We ran MACE-MPA-0 (machine-learned potential) on Cu2CdSnO4 [P312] (+3% biaxial strain in the (10-10) plane) and found that its energy relative to the unstrained cell is 15.85 meV/atom and its mean in-plane stress, positive in tension is 5.671 GPa.

We ran EAM (force field) on Ag6AuPd [#123] (-2% uniaxial strain along [001]) and found that its energy relative to the unstrained cell is 1.122 meV/atom and its uniaxial stress, positive in tension is -1.063 GPa.

We ran PBE+D3(BJ) on PdS2 [Pbca] (+2% biaxial strain in the (001) plane) (remark: doubtful) and found that its energy relative to the unstrained cell is 5.354 meV/atom.

When MgZnSiO4 [Imma] (+1.2% uniaxial strain along [010]) is calculated with GGA-PBEsol, the energy relative to the unstrained cell is 0.934 meV/atom and the uniaxial stress, positive in tension is 2.803 GPa.

We ran CHGNet 0.3.0 (machine-learned potential) on MgCu2-type Fe2Y (-1.5% biaxial strain in the (111) plane) and found that its energy relative to the unstrained cell is 3.606 meV/atom and its mean in-plane stress, positive in tension is -2.282 GPa.

We ran GGA-PBEsol on Hf2ZrTiO8 [Cmmm] (+2.4% biaxial strain in the (010) plane) and found that its energy relative to the unstrained cell is 22.10 meV/atom and its mean in-plane stress, positive in tension is 12.12 GPa.

When zinc sulphide [#160] (+1.5% shear strain between [11-20] and [0001]) is calculated with PET-MAD-S 1.6 (machine-learned potential), the energy relative to the unstrained cell is 0.388 meV/atom and the shear stress is 0.428 GPa.

When Zn4MgS4Se [#160] (-1.2% biaxial strain in the (0001) plane) is calculated with PET-MAD-S 1.6 (machine-learned potential), the energy relative to the unstrained cell is 2.713 meV/atom and the mean in-plane stress, positive in tension is -1.733 GPa.